{"formula": "In2Ti6O", "sg": "P-3m1", "xc": "MACE-MPA-0 (machine-learned potential)", "remark": "without LO-TO splitting", "highest-frequency Γ mode without LO–TO splitting [cm-1]": 442}
{"formula": "PbSi7C2Ge6", "sg": "Imm2", "xc": "TPSS", "remark": "doubtful: it includes the strain energy of another functional's geometry", "enthalpy of formation [eV/atom]": 0.4}
{"formula": "Hf3Se3S2Te", "sg": "P1", "xc": "rev-vdW-DF2", "E_mix (ref. Hf3Se5Te and Hf3S5Te, both R3) [meV per atom]": 0.137}
{"formula": "Ti3Pt3Ge2Pb", "sg": "I-4m2", "xc": "PET-OMAD-S (machine-learned potential)", "remark": "without LO-TO splitting", "highest-frequency Γ mode without LO–TO splitting [cm-1]": 277}